First-principles data

* clean (110) surface of tungsten, reaction SiH2(NEt2)2 → SiH2(NEt2)* + NEt2* (SiH2(NEt2)2 = bis(diethylamino)silane) at a full inhibitor layer of butanethiol (bound by BuSH → C4H9S* + ½ H2; 6.1 per nm²), 1.48 nm² cell, gas at 10 Pa: transition-state theory on r2SCAN+rVV10 (remark: not checked against measurements; from a constrained structure, not a true saddle; the final products' energy is unknown; the inhibitors move aside, over an unknown barrier; with estimated vibrations) log10 of the net rate per site in s⁻¹, ignoring competing reactions (150 °C) -98.8, log10 of the net rate per site in s⁻¹, ignoring competing reactions (250 °C) -80.5, log10 of the net rate per site in s⁻¹, ignoring competing reactions (350 °C) -68.0
* amorphous TiO2 surface with an OH density of 4.1 nm⁻² and chemisorbed O-Ru(C6H6)(chd·H)* formed when Ru(C6H6)(chd) reacts at O-H* with H transferred to the chd ligand, reaction Ru(C6H6)(chd·H)* + H2 → RuH(C6H6)(chd·H)* + H* (with that H on an atom that held the fragment), 1.46 nm² cell, gas at 10 Pa: transition-state theory on optB88-vdW//r2SCAN+rVV10 (remark: not checked against measurements; a by-product's leaving isn't counted; a lower path may exist; a product has no bond to the surface, and might desorb; one patch of a glass that a learned potential made; other bonds change too; the product can fall back, so it assumes a further step that takes 1 s; with estimated vibrations) log10 of the net rate per site in s⁻¹, ignoring competing reactions (150 °C) -10.4, log10 of the net rate per site in s⁻¹, ignoring competing reactions (250 °C) -10.1, log10 of the net rate per site in s⁻¹, ignoring competing reactions (350 °C) -9.9, log10 of the net rate per site in s⁻¹, ignoring competing reactions (450 °C) -9.8
* amorphous HfO2 surface with an OH density of 6.7 nm⁻², reaction C5H7O2* + H2O → Hacac + OH* at a full inhibitor layer of acetylacetone (enol) (bound by Hacac + OH* → C5H7O2* + H2O; 3.3 per nm²), 1.19 nm² cell, gas at 10 Pa: transition-state theory on ωB97M-V//r2SCAN+rVV10 (remark: r2SCAN+rVV10 missed its lab check on layers' densities and losses; a lower path may exist; one patch of a glass that a learned potential made; the loss may only thin the layer; the saddle may be that of another motion) log10 of the net rate per site in s⁻¹, ignoring competing reactions (150 °C) -12.7, log10 of the net rate per site in s⁻¹, ignoring competing reactions (250 °C) -10.1, log10 of the net rate per site in s⁻¹, ignoring competing reactions (350 °C) -8.3, log10 of the net rate per site in s⁻¹, ignoring competing reactions (450 °C) -7.0
* pristine Si–Co–Si trilayer-terminated CoSi2(111), reaction HfCl4 → HfCl3* + Cl* at a full inhibitor layer of aniline (bound by aniline → C6H6N* + H*; 3.6 per nm²), 1.10 nm² cell, gas at 10 Pa: transition-state theory on rev-vdW-DF2//r2SCAN+rVV10 (remark: not checked against measurements; from a constrained structure, not a true saddle; the product can fall back, so it assumes a further step that takes 1 s; the top may be a constrained point on the way into the layer; with estimated vibrations) log10 of the net rate per site in s⁻¹, ignoring competing reactions (150 °C) -15.6, log10 of the net rate per site in s⁻¹, ignoring competing reactions (250 °C) -15.2, log10 of the net rate per site in s⁻¹, ignoring competing reactions (350 °C) -14.8
* clean TiN(100), reaction ZrCl4 → ZrCl3* + Cl* at a full inhibitor layer of aniline (bound by aniline → C6H6N* + ½ H2; 4.5 per nm²), 1.78 nm² cell, gas at 10 Pa: transition-state theory on rev-vdW-DF2//r2SCAN+rVV10 (remark: not checked against measurements; from a constrained structure, not a true saddle; other bonds change too; the inhibitors move aside, over an unknown barrier; the product can fall back, so it assumes a further step that takes 1 s; the top may be a constrained point on the way into the layer; with estimated vibrations) log10 of the net rate per site in s⁻¹, ignoring competing reactions (150 °C) -18.5, log10 of the net rate per site in s⁻¹, ignoring competing reactions (250 °C) -17.1, log10 of the net rate per site in s⁻¹, ignoring competing reactions (350 °C) -16.4
* Ge(100)-(2×1), with one H on each dimer atom, reaction Ge-H* + Ru(EtCp)2 → Ge-Ru(EtCp)* + EtCpH (Ru(EtCp)2 = bis(ethylcyclopentadienyl)ruthenium), 1.28 nm² cell, gas at 10 Pa: transition-state theory on r2SCAN+rVV10 (remark: this method missed its lab check on sticking probabilities; a lower path may exist; with estimated vibrations) log10 of the net rate per site in s⁻¹, ignoring competing reactions (150 °C) -18.7, log10 of the net rate per site in s⁻¹, ignoring competing reactions (250 °C) -14.3, log10 of the net rate per site in s⁻¹, ignoring competing reactions (350 °C) -11.3, log10 of the net rate per site in s⁻¹, ignoring competing reactions (450 °C) -9.1
* amorphous SiO2 with 4.1 Si-CH3 per nm², reaction Mo(PhEt)2 → Mo(PhEt)* + PhEt (Mo(PhEt)2 = bis(ethylbenzene)molybdenum), 1.45 nm² cell, gas at 10 Pa: transition-state theory on r2SCAN+rVV10 (remark: this method missed its lab check on sticking probabilities; a higher saddle may lie on the way; a lower path may exist; an unconfirmed saddle; from a constrained structure, not a true saddle; may include the release of crowding strain; one patch of a glass that a learned potential made; the slab may have a lower form) log10 of the net rate per site in s⁻¹, ignoring competing reactions (150 °C) -22.0, log10 of the net rate per site in s⁻¹, ignoring competing reactions (250 °C) -16.9, log10 of the net rate per site in s⁻¹, ignoring competing reactions (350 °C) -13.4, log10 of the net rate per site in s⁻¹, ignoring competing reactions (450 °C) -10.9
* H-covered Ru(0001) (1 ML, fcc sites), reaction HfCp(NMe2)3 → Hf(C5H5)(NMe2)2* + NMe2* (HfCp(NMe2)3 = (cyclopentadienyl)tris(dimethylamido)hafnium), 1.01 nm² cell, gas at 10 Pa: transition-state theory on r2SCAN+rVV10 (remark: this method missed its lab check on sticking probabilities; a lower, reacted state exists; an approximate top, which may be no true saddle; another reaction may be faster; crowded by its periodic images; the product can fall back, so it assumes a further step that takes 1 s; with estimated vibrations) log10 of the net rate per site in s⁻¹, ignoring competing reactions (350 °C) -16.3, log10 of the net rate per site in s⁻¹, ignoring competing reactions (450 °C) -16.5